First-principles data

r2SCAN+rVV10 run on TlHf4Te5 (space group P-6m2) finished: shear elastic modulus = 43 GPa, modulus of elasticity = 107 GPa
r2SCAN run on Sr2HfO4 (space group Pbam, orthorhombic) finished: shear elastic modulus = 63 GPa, modulus of elasticity = 161 GPa
r2SCAN run on potassium dititanate (K2Ti2O5) (space group C2/m, monoclinic) finished: shear elastic modulus = 33 GPa, modulus of elasticity = 86 GPa
r2SCAN run on Al4Ge3O12 (space group C2/c, monoclinic) finished: shear elastic modulus = 103 GPa, modulus of elasticity = 253 GPa
r2SCAN run on Be7HgPo6Te2 (space group C2, monoclinic) finished: shear elastic modulus = 31 GPa, modulus of elasticity = 77 GPa
r2SCAN+D4 run on Cd2FeRu(P2O7)2 (space group P-1) finished: shear elastic modulus = 38 GPa, modulus of elasticity = 100 GPa
r2SCAN run on La3OsIr2In3 (space group P-62m, hexagonal) finished: shear elastic modulus = 26 GPa, modulus of elasticity = 73 GPa
r2SCAN run on L21 Co2MnSb finished: shear elastic modulus = 89 GPa, modulus of elasticity = 230 GPa
r2SCAN+rVV10 run on MgSc2Te4 (space group Pnma, orthorhombic) finished: shear elastic modulus = 23 GPa, modulus of elasticity = 59 GPa
r2SCAN run on europium(II) metaborate (EuB2O4) (space group R-3, rhombohedral) finished: shear elastic modulus = 22 GPa, modulus of elasticity = 59 GPa
r2SCAN+rVV10 run on Zn3BeSe4 (space group I-42m, tetragonal) finished: shear elastic modulus = 35 GPa, modulus of elasticity = 90 GPa
r2SCAN run on Fe3Co2B2 (space group Cmmm, orthorhombic) finished: shear elastic modulus = 141 GPa, modulus of elasticity = 346 GPa
r2SCAN+rVV10 run on iron diselenide (FeSe2) (space group Pbca, orthorhombic) finished: shear elastic modulus = 106 GPa, modulus of elasticity = 250 GPa
r2SCAN run on Ti8N7 (space group Fm-3m, cubic) finished: shear elastic modulus = 153 GPa, modulus of elasticity = 386 GPa
r2SCAN+rVV10 run on Rb4Sr2ZrNbO7N (space group Pc) finished: shear elastic modulus = 43 GPa, modulus of elasticity = 107 GPa
r2SCAN+rVV10 run on MgNiTe (space group F-43m, cubic) finished: shear elastic modulus = 52 GPa, modulus of elasticity = 132 GPa